Within SevenNet-l3i5 (machine-learned potential), the (100) TiW surface (Cmmm, No. 65) (7.9 Å film) is found to have a surface energy of 2.82 J/m2.

Within DFT-PBE, the (010) InAl$_2$AsBi$_2$ surface (Cm, No. 8) (8.9 Å film) is found to have a surface energy of 0.34 J/m2.

The (110) surface of zinc-blende InP (F-43m) (16.9 Å film) was studied in PET-OMat-S (machine-learned potential), where its surface energy equals 0.58 J/m2. When it is measured, the surface energy is 0.86 J/m² (single crystal, (110) face, indentation bend fracture).

the (001) baddeleyite-type HfO$_2$ surface (5.3 Å film) was studied in DFT-PBE, where its surface energy equals 1.12 J/m2.

the (010) Ge$_5$S$_2$Te$_3$ surface (Cm, No. 8) (8.0 Å film) was studied in rSCAN (remark: doubtful: it includes the strain energy of another functional's geometry), where its surface energy equals 0.16 J/m2.

Within PET-MAD-S 1.6+D3(BJ) (machine-learned potential), the (100) surface of monoclinic AlGaO3 (C2/m) (10.4 Å film) is found to have a surface energy of 1.19 J/m2.

the (101) LuBa$_2$Cu$_3$O$_6$ surface (P4/mmm, No. 123) (7.2 Å film) was studied in r²SCAN+D4 (remark: doubtful: it includes the strain energy of another functional's geometry), where its surface energy equals 1.11 J/m2.

The (11-20) surface of Nb2CP (P63/mmc) (8.2 Å film) was studied in PET-OMat-S (machine-learned potential), where its surface energy equals 2.17 J/m2.

Within PET-OMAD-S (machine-learned potential), the (110) WMoSi$_4$ surface (P4/mmm, No. 123) (4.6 Å film) is found to have a surface energy of 2.23 J/m2.

the (11-20) GaAlAs$_2$ surface (P3m1, No. 156) (6.0 Å film) was studied in DFT-PBEsol, where its surface energy equals 0.72 J/m2.

Within PET-OMat-S (machine-learned potential), the (110) surface of NaH (Fm-3m) (6.8 Å film) is found to have a surface energy of 0.45 J/m2.

Within MACE-MPA-0 (machine-learned potential), the (100) GeSiO$_4$ surface (P-42$_1$m, No. 113) (4.4 Å film) is found to have a surface energy of 0.33 J/m2.

the (100) Li$_2$Mg surface (Cmcm, No. 63) (4.9 Å film) was studied in PBE+D3(BJ) (remark: doubtful: it includes the strain energy of another functional's geometry), where its surface energy equals 0.69 J/m2.

Within DFT (LDA), the (010) surface of CdHgZnTe3 (Imm2) (6.9 Å film) (remark: doubtful: it includes the strain energy of another functional's geometry) is found to have a surface energy of 0.34 J/m2.

Within DFT-PBEsol, the (100) ZrTiGe$_2$Si$_2$ surface (C2, No. 5) (4.4 Å film) is found to have a surface energy of 1.49 J/m2.

The (11-20) surface of WC-type NbN (P-6m2) (7.4 Å film) was studied in revPBE (remark: doubtful: it includes the strain energy of another functional's geometry), where its surface energy equals 2.84 J/m2.

Within PET-OMat-S (machine-learned potential), the (11-20) PdTeSe surface (P3m1, No. 156) (7.8 Å film) is found to have a surface energy of 0.59 J/m2.

Within DFT-PBE, the (110) B2 ScCd surface (Pm-3m, No. 221) (9.9 Å film) (remark: doubtful: it includes the strain energy of another functional's geometry) is found to have a surface energy of 1.13 J/m2.

Within MACE-MPA-0 (machine-learned potential), the (001) rock salt CsBr surface (Fm-3m, No. 225) (3.6 Å film) is found to have a surface energy of 0.09 J/m2.

the (100) Mg$_4$ZnO$_5$ surface (C2/m, No. 12) (8.6 Å film) was studied in rigid-ion Morse (force field), where its surface energy equals 2.87 J/m2.

Within PET-OMat-S (machine-learned potential), the (10-10) surface of Ni2Ge (P63/mmc) (3.5 Å film) is found to have a surface energy of 1.52 J/m2.

the (001) Ti$_2$CN surface (Pmmn, No. 59) (18.1 Å film) was studied in DFT-r2SCAN (remark: doubtful: it includes the strain energy of another functional's geometry), where its surface energy equals 4.00 J/m2.

Within rSCAN, the (010) Ga$_3$AlPAs$_3$ surface (Cm, No. 8) (9.9 Å film) (remark: doubtful: it includes the strain energy of another functional's geometry) is found to have a surface energy of 0.79 J/m2.

The (010) surface of InGaAlP3 (Imm2) (6.0 Å film) was studied in optB88-vdW (remark: doubtful: it includes the strain energy of another functional's geometry), where its surface energy equals 0.95 J/m2.